Computed values

Within r2SCAN with semicore states, an O atom (bonded to 1 In, 1 Ga and 1 Zn at 1.80 to 2.05 Å) in amorphous In-Ga-Zn oxide (In:Ga:Zn = 4:2:3) (defect-free, quenched sample 5) (remark: such values missed their lab check; a learned potential made the glass) is found to have a ¹⁷O quadrupole coupling C_Q (eQV_zz/h) of 3.42 MHz.